## Mn₃NiAl₄ (space group P4/mmm)
r²SCAN results
real part of the dielectric function at 633 nm: -1.8
imaginary relative permittivity (2nk) at 633 nm: 17

## K₃Mo₂O₆F₃ (space group P6₃/mmc)
r²SCAN results
calculated E_g^dir: 4.24 eV

## La₂RuAuIn (space group P2₁/m)
r²SCAN results
average QTAIM charge of La: 1.32 e
average QTAIM charge of Ru: -1.26 e
average QTAIM charge of Au: -1.33 e
average QTAIM charge of In: -0.06 e

## La₅Co₄ (space group C2/m)
r²SCAN results
ρλ product along the least favorable axis: 53.6 ×10⁻¹⁶ Ω m²

## Sr2Pt3ZnAs4 (space group P-4m2)
r²SCAN results
interband imaginary permittivity ε″ at 0.5 eV: 51
interband imaginary permittivity ε″ at 0.75 eV: 32
interband imaginary permittivity ε″ at 1 eV: 28
interband imaginary permittivity ε″ at 1.25 eV: 24
interband imaginary permittivity ε″ at 1.5 eV: 19
interband imaginary permittivity ε″ at 2 eV: 9.2

## YRuSn₂ (space group Cmcm)
r²SCAN results
EFG tensor eigenvalue V_zz for Sn: 15.4 ×10²¹ V/m²
asymmetry parameter of the electric field gradient at Sn: 0.27

## Gd2MgPtO6 (space group P21/c)
r²SCAN results
volume per atom: 11.8 Å³/atom

## SrAuSi3 (space group I4mm)
r²SCAN results
R(450 nm): 54 %
R(550 nm): 55 %
R(633 nm): 51 %
R(650 nm): 50 %

## Mg₂Pd₈Sb (space group Immm)
r²SCAN results
interband imaginary permittivity ε″ at 3 eV: 9.7
interband imaginary permittivity ε″ at 5 eV: 5.1

## In2BP3O12 (space group P63/m)
HSE results
calculated band gap: 6.06 eV

## Ta₈Mn (space group I4/mmm)
r²SCAN results
Ta 5d PDOS at E_F (states/eV/Ta atom): 0.90
Mn 3d PDOS at E_F (states/eV/Mn atom): 1.13

## La₄Cd₂TlIn (space group R3̄m)
r²SCAN results
mean La Bader volume: 26.8 Å³
mean Cd Bader volume: 32.4 Å³
mean Tl Bader volume: 38.0 Å³
mean In Bader volume: 37.4 Å³

## YRuIr2B (space group P4/mmm)
r²SCAN results
mean imaginary dielectric constant ε₂ due to interband transitions at wavelengths of 800 to 2500 nm: 21

## Ti₂FeIr₂CuIn₂ (space group P4̄m2)
r²SCAN results
EFG tensor eigenvalue V_zz for Cu: 0.07 ×10²¹ V/m²
asymmetry parameter of the electric field gradient at Cu: 0.00
unsigned quadrupole coupling constant (QCC) of Cu: 0.389 MHz
highest zero-field quadrupole resonance frequency of the Cu nuclei: 0.194 MHz
EFG tensor eigenvalue V_zz for In: -2.54 ×10²¹ V/m²
asymmetry parameter of the electric field gradient at In: 0.89

## MnIr₄Al₅ (space group P4/mmm)
r²SCAN results
G: 119 GPa
Young's modulus E: 297 GPa
Poisson coefficient: 0.25
ρ_calc: 11.8 g/cc
bulk modulus B: 194 GPa
universal anisotropy: 0.49

## PdAu₂Zn₂ (space group R3̄m)
r²SCAN results
calculated band gap: 0.00 eV